Computed values

1. the gas-phase oxidative addition CoH(PF3)3 + CH3CH2I → CoH(C2H5)I(PF3)3: ωB97X-D3(BJ) (remark: a species has a lower, rearranged form; the path may end in a higher isomer of the product; a species is a high-lying singlet, not what would really form) Hirshfeld charge on the Co in the product -0.18 e